DFT results

formula; symmetry; case; method; remark; result
Zn7S2Se2Te3; R3m, No. 160; -; PET-OMat-S+D3(BJ) (machine-learned potential); -; "elastic constant C44 21.65 GPa; Poisson's ratio (Hill average) 0.306; longitudinal speed of sound in a polycrystal 4.167 km/s; transverse speed of sound in a polycrystal 2.204 km/s; elastic Debye temperature 254.1 K"
C49 zirconium disilicide; -; under an applied pressure of 9 GPa; GGA-PBEsol; -; lowest optical phonon at the zone centre (negative if imaginary) 174.5 cm⁻¹
HfNb3CN3; Amm2, No. 38; -; HISS; -; density of states within about 0.2 eV of the Fermi level 0.217 states/eV per atom
SrYScTe4; P2/m, No. 10; ε_biax = +2.4% in the (001) plane, all other strains zero; r2SCAN meta-GGA; -; lowest optical phonon at the zone centre (negative if imaginary) 49.68 cm⁻¹
Mg2PbGeAs4; I-4, No. 82; -; BLYP; -; volume 29.7 Å³ per atom
Zn2SiO4 (zinc orthosilicate); I-42m, No. 121; -; r2SCAN meta-GGA; -; hole mass (harmonic mean over directions) 1.758 m_e
GeIBr2; C2/m; -; r2SCAN+D3(BJ); -; volume 38.3 Å³ per atom
ordered InAl0.5Ga0.5BN3; P1, No. 1; under an applied pressure of 4.5 GPa; r2SCAN meta-GGA; without LO-TO splitting; highest zone-center phonon frequency 1306 cm⁻¹
ordered Cd0.75Hg0.25Se0.25Te0.75; R3m, No. 160; -; HSE06 hybrid DFT; -; "density 6.150 g/cm³; mean distance to the nearest neighbour 2.775 Å; lattice constant a 4.570 Å; lattice constant c 44.76 Å; mean distance from the Hg site to its 4 nearest neighbours 2.784 Å"
Ag5Si; P-62m, No. 189; -; r2SCAN meta-GGA; -; resistivity times mean free path, ρλ (along c) 9.528 10⁻¹⁶ Ω m²
AuLaO2; R-3m, No. 166; in the AgLaO2 lattice; HSE06 hybrid DFT; without LO-TO splitting; highest zone-center phonon frequency 611 cm⁻¹
SiC; P-6m2; +1% uniaxial strain along [11-20], other dimensions held; rev-vdW-DF2; -; "energy relative to the unstrained cell 2.184 meV/atom; uniaxial stress, positive in tension 5.089 GPa"